Computed values

We ran HSE06 on r2SCAN+rVV10 geometries on calcium-doped HfO<sub>2</sub> in the polar Pca2_1 phase, Ca on 3.12% of cation sites with compensating V_O on 1.56% of O sites ((111) film at +1% biaxial strain, one quasi-random Hf31CaO63 cell, lowest unconstrained path found for polarization reversal in 32 formula units) and found that its calculated energy gap (at the transition state) is 5.84 eV. When CH<sub>3</sub>NCH* → CH<sub>3</sub>N* + CH* on Al/Co-terminated CoAl(110) is calculated with optB88-vdW//rev-vdW-DF2 (remark: the same calculation in rev-vdW-DF2 missed its lab check), the activation barrier relative to the adsorbed reactant is 1.08 eV. When the dissociation step AlH(N(CH<sub>3</sub>)<sub>3</sub>)(ad) → AlH(ad) + N(CH<sub>3</sub>)<sub>3</sub>(ad) on the Cu(111) slab is calculated with harmonic transition-state theory on RPBE//rev-vdW-DF2, the log10 of the rate constant of the forward reaction in s⁻¹ at 200 °C is 7.5, the log10 of the rate constant of the forward reaction in s⁻¹ at 300 °C is 8.6, the log10 of the rate constant of the forward reaction in s⁻¹ at 400 °C is 9.3 and the lg(k<sub>rev</sub>/s⁻¹) at 300 °C, site-normalised, unit coverages is 13.1. When the band of the rock of GeH3 bonded to Ge (2 modes per cell) at the reacting site before the step GeH3* → GeH* + H2(g) (at two bonded surface atoms (Ge-GeH3 and Ge-H)) on Ge(110) covered with hydrogen except at the reacting site (1.4 nm² cell) is calculated with rev-vdW-DF2 (remark: not checked against measurements), the IR band intensity per simulation cell (electric field along the surface normal) is 1.3 km/mol. When the 6-cation-layer unsupported (101) slab of anatase TiO<sub>2</sub> (space group I41/amd) (2×1 cell, bare) is calculated with one-shot HSE06 on r2SCAN+rVV10 orbitals and geometries (remark: not checked against measurements; one-shot gaps come out too wide in this compound; the k-mesh can miss a band edge), the bulk-referenced electron affinity (average of the two surfaces) is 4.38 eV. We ran r2SCAN on r2SCAN+rVV10 geometries on a surface Co atom (bonded to H and 9 Co; level with the adsorbate-free surface's top heavy atom; one of 2 alike) beside reacted PH3 (split into PH2 (on Co) and H (on Co)) on bare (0001)-oriented cobalt surface (coverage 1.19 per nm²) (remark: other products may be lower) and found that its Q<sub>Bader</sub> of Co (ground state) is 0.07 e, its Bader charge on Co in the core-hole state, including the charge of the hole is -0.06 e, its ground-state spin moment localized on Co is 1.83 Bohr magnetons and its site-resolved Co spin moment after core-hole creation is 0.48 Bohr magnetons. We ran RPBE on O interstitial at the Σ5 (210)[001] symmetric tilt grain boundary in CsCl-type RuAl (one solute atom per 1.19 nm²) (remark: not checked against measurements) and found that its segregation energy of the most favorable segregation site, with respect to an interstitial site in bulk RuAl (negative for binding) is -0.88 eV. When the Σ33 (225)[1-10] symmetric tilt grain boundary in fcc Ag is calculated with r²SCAN (remark: this method missed its lab check; may include another fault beside the boundary; a lower structure may exist; may depend on the cell's size), the grain boundary energy is 0.387 J m-2 and the interfacial excess volume per unit area is 0.20 Å. We ran transition-state theory on RPBE//r2SCAN+rVV10 on the etch step (*O)2(*S)SiF + HCl(g) → (*O)2SiClF + *SH (HCl breaking the Si-S back bond; S in place of one of the site's O neighbours) on α-cristobalite SiO2(101) with 4.9 single silanols per nm² (1.63 nm² cell) (remark: r2SCAN+rVV10 missed its lab check on barriers) and found that its base-10 logarithm of the reaction rate in s⁻¹ per unoccupied site, starting from the gaseous reactant at 1 Torr and 25 °C is -20.5, its base-10 logarithm of the reaction rate in s⁻¹ per unoccupied site, starting from the gaseous reactant at 1 Torr and 250 °C is -10.6 and its base-10 logarithm of the reaction rate in s⁻¹ per unoccupied site, starting from the gaseous reactant at 1 Torr and 600 °C is -5.2. We ran B3LYP-D4/C-PCM on the second transition state in the aqueous cleavage of the Si-O bond of Si(OSiH3)2Cl-OSiH3 (a cluster model of SiO2) by acid hydrolysis with H3O⁺ (3 further explicit waters, etchant at 1 mol/L, associative path; at this point: Si-O breaks and 2 H transfers) and found that its r(Si–O_leaving) is 2.325 Å and its magnitude of the imaginary vibrational frequency is 153 cm⁻¹. We ran optB88-vdW//rev-vdW-DF2 on the reaction H2* → 2 H* on Co/Si-terminated CoSi(100) (remark: not checked against measurements) and found that its reaction energy at infinite separation of the adsorbed species is 0.20 eV. When an ordered monolayer of the thiol C6H5F9S (R-SH → RS* + H*, R = 1H,1H,2H,2H-perfluorohexyl, H* on a surface anion) on bare α-Al2O3(0001) (3.41 molecules per nm², 2 per cell) is calculated with rev-vdW-DF2 (remark: this kind of calculation missed its lab check; such tilts were far too large), the mean tilt angle θ of the tails relative to the surface normal is 47.5 deg. We ran HSE06 on r2SCAN+rVV10 geometries on the 180° domain wall on (100) in tetragonal BaTiO3 (with a and b clamped to SrTiO3) (remark: not checked against measurements) and found that its γ<sub>DW</sub> is 19.4 mJ/m². When scandium digermanide (ScGe<sub>2</sub>) in Cmcm (axes c < a < b) is calculated with r2SCAN + Boltzmann transport with electron-phonon scattering (remark: this method missed its lab check), the phonon-limited electrical resistivity along a at 295 K is 19.2 μΩ-cm, the phonon-limited electrical resistivity along b at 295 K is 31.7 μΩ-cm, the c-axis phonon-limited resistivity at 295 K is 13.4 μΩ-cm, the phonon-limited electrical resistivity at 295 K from the direction-averaged conductivity is 18.9 μΩ-cm and the λ<sub>mfp</sub> at 295 K, from ρλ/ρ<sub>e</sub>-ph is 6.65 nm. When Pca2₁ Hf<sub>0.5</sub>Zr<sub>0.5</sub>O<sub>2</sub> with 6.25% Ce on the cation sites ((001) film at 0% biaxial strain, one quasi-random Hf15Zr15Ce2O64 cell, uniform polarization reversal through the tetragonal structure) is calculated with GGA-PBEsol (remark: the same calculation in r2SCAN+rVV10 missed its lab check; real films switch at far lower fields), the E<sub>c</sub>,int from the path's maximum slope, forward direction is 11.5 MV/cm and the intrinsic coercive field from max. dE/dP along the path, backward switching is 10.9 MV/cm. When the reaction SiI2N(C(CH3)(NCH3))(CH3)* → SiIN(C(CH3)(NCH3))(CH3)* + I* on Ni-terminated δ-Ni2Si(100) (axes b < a < c) is calculated with optB88-vdW//rev-vdW-DF2 (remark: the same calculation in rev-vdW-DF2 missed its lab check), the activation barrier relative to the adsorbed reactant is 0.04 eV. We ran transition-state theory on optB88-vdW//r2SCAN+rVV10 on the reaction Ru(tmm)(CO)3 → Ru(tmm)(CO)2* + CO* (Ru(tmm)(CO)3 = tricarbonyl(trimethylenemethane)ruthenium) at a full inhibitor layer of acetylacetone (enol) (bound by Hacac → C5H7O2* + ½ H2; 2.5 per nm²), less one molecule per cell, on bare Ru(0001) (1.57 nm² cell, gas at 10 Pa) (remark: not checked against measurements; from a constrained structure, not a true saddle; the top may be a constrained point on the way into the layer; with estimated vibrations) and found that its common logarithm of the net per-site reaction rate in s⁻¹ at 150 °C, competition from other reactions ignored is -1.2, its common logarithm of the net per-site reaction rate in s⁻¹ at 250 °C, competition from other reactions ignored is -1.2 and its common logarithm of the net per-site reaction rate in s⁻¹ at 350 °C, competition from other reactions ignored is -1.1. We ran r2SCAN on HSE06 geometries on a vacancy–Si defect pair (Va<sub>O</sub>–Si<sub>Hf</sub>) in monoclinic hafnium(IV) oxide (charge -1, spin 1/2, on the O site with 3 Hf at a mean 2.08 Å, about C1 symmetry, nucleus: Hf with 6 O at 2.02 to 2.27 Å and 1 Si at 2.75 Å, 2.75 Å from the atom with the most spin) and found that its atomic spin population (Voronoi partitioning) is 0.143 electrons. When a vacant Ga site (Va<sub>Ga</sub>) in indium gallium zinc oxide (InGaZnO<sub>4</sub>) in P2/m (Ga and Zn ordered in rows, charge 0, spin 1/2, about C1 symmetry, nucleus: In with 6 O at 2.13 to 2.22 Å, 4.74 Å from the atom with the most spin) is calculated with DD-PBE0 on HSE06 geometries (remark: the state is in doubt; the sign means little, as η is near 1), the ¹¹⁵In nuclear quadrupole coupling constant is 149 MHz. When the reaction of HF with SiF<sub>2</sub>(OSiH<sub>3</sub>)<sub>2</sub> in water to give SiF<sub>3</sub>(OSiH<sub>3</sub>) and SiH<sub>3</sub>(OH) (undissociated molecules at 1 mol/L in pure water, no explicit solvent) is calculated with ωB97M-V/SMD//B3LYP-D4 (remark: checked against only a few measurements; the continuum hydrates HF too weakly), the Gibbs free energy of reaction at 25 °C is -13.7 kJ mol⁻¹ and the electronic energy of reaction is -11.5 kJ mol⁻¹. When gaseous SiEt (name: ethylsilicon) is calculated with B2GP-PLYP-D3(BJ)//ωB97X-D3(BJ) (remark: not checked against measurements), the ionisation energy (vertical) is 6.96 eV, the adiabatic ionization energy (AIE) is 6.77 eV, the EA_v is 0.74 eV and the anion VDE is 0.87 eV. When SiHI3 adsorbed on Si-terminated ZrSi2(021) (axes c < a < b) is calculated with rev-vdW-DF2 (remark: this method missed its lab check; some starts fell apart, so it may be short-lived), the E<sub>ad</sub> (negative = bound) is -0.82 eV and the formation energy w.r.t. HI(g) + SiH<sub>4</sub>(g) + H<sub>2</sub>(g) is -2.83 eV. We ran r2SCAN + Boltzmann transport with electron-phonon scattering on alpha′-Ag<sub>3</sub>In in Pm-3m (remark: this method missed its lab check) and found that its ρ<sub>ph</sub>(295 K) is 5.67 μΩ-cm and its λ<sub>mfp</sub> at 295 K, from ρλ/ρ<sub>e</sub>-ph is 16.1 nm. When the gas-phase dissociation SiCl2(OEt) → SiCl2 + OEt is calculated with PBE0-D3(BJ)//ωB97X-D3(BJ) (remark: not checked against measurements; a structure keeps a stray imaginary mode), the bond dissociation energy at 0 K is 2.99 eV. We ran one-shot HSE06 on r2SCAN+rVV10 orbitals and geometries on a free-standing (001) slab of tetragonal (P42/nmc) ZrO<sub>2</sub> with 6 cation layers (indexed on a 3.6 × 3.6 × 5.2 Å cell, with 1 × (O replaced by NH) on each face per 26 Å² cell) (remark: not checked against measurements) and found that its surface formation energy (mean of both faces, relative to the crystal and free NH3 and H2O at 0 K) is 1.92 J m-2, its energy with respect to the bulk monoclinic (P21/c) phase and isolated NH<sub>3</sub> and H<sub>2</sub>O molecules at 0 K is 612.0 meV per cation, its E(parent bulk) − E(monoclinic P21/c bulk) is 96.6 meV per cation and its reaction energy ΔE per replacement of O with NH on the pristine film, consuming NH<sub>3</sub> and releasing H<sub>2</sub>O (negative if favourable) is 1.045 eV. When the surface reaction BH(ads) → B(ads) + H(ads) on Ir(211) is calculated with optB88-vdW//rev-vdW-DF2 (remark: not checked against measurements), the reaction energy at infinite separation of the adsorbed species is -0.36 eV. When Mg/La co-doped SrTiO<sub>3</sub> perovskite (1 Mg replacing Ti and 2 La replacing Sr per 8 f.u.) (lowest arrangement found, stress-free, space group P1, pseudocubic axes a ≤ b ≤ c) is calculated with r2SCAN+rVV10 (remark: not checked against measurements), the a-axis length is 3.889 Å, the cell parameter along the b axis is 3.905 Å, the unit-cell dimension c is 3.918 Å, the cell volume per formula unit is 59.49 Å3, the average cation–anion–cation bond angle between linked octahedra is 167.6 deg and the largest cell-angle deviation Δθ<sub>max</sub> from 90° is 0.3 deg. We ran r2SCAN+rVV10 on substitutional Y on the W site in freestanding 2H-WS<sub>2</sub> monolayer (remark: such values missed their lab check) and found that its ε(-/2-) − E<sub>v</sub> is 1.95 eV, its E<sub>c</sub> − ε(-/2-) is 0.02 eV and its (-1/-2) transition level referenced to vacuum is -4.00 eV. When the gas-phase reaction RhF3 + NH3 → RhF2(NH2) + HF is calculated with PBE0-D3(BJ)//ωB97M-V (remark: not checked against measurements; the saddle lies below the separated products; the reactants first form a complex; the barrier from the reactants' complex may be much higher), the H<sub>TS</sub> − ΣH(separated reactants) at 298 K, one step is -65.8 kJ mol⁻¹. When HCN(ads) on Si-terminated TiSi<sub>2</sub>(111), C54 phase is calculated with detailed balance with unit sticking on rev-vdW-DF2 (remark: this method missed its lab check on binding energies), the lg(k<sub>des</sub>/s⁻¹) at T = 200 °C is 0.0, the lg(k<sub>des</sub>/s⁻¹) at T = 300 °C is 3.0 and the lg(k<sub>des</sub>/s⁻¹) at T = 400 °C is 5.1. We ran PBE0-D3(BJ)//ωB97X-D3(BJ) on the gas-phase dissociative ionization e⁻ + AlCl3(thf) → AlCl2(thf) + Cl⁺ + 2 e⁻ (thf: tetrahydrofuran) (remark: not checked against measurements) and found that its reaction threshold energy from thermochemistry at 0 K is 18.21 eV. When gaseous MgCl(NEtMe) is calculated with PBE0-D3(BJ), the Mg-Cl internuclear separation (center-ligand) is 2.187 Å, the Mg-N internuclear separation (center-ligand) is 1.890 Å, the intrinsic atomic orbital charge on the central Mg is 1.60 e and the net atomic charge of the central magnesium atom by Bader partitioning is 1.68 e.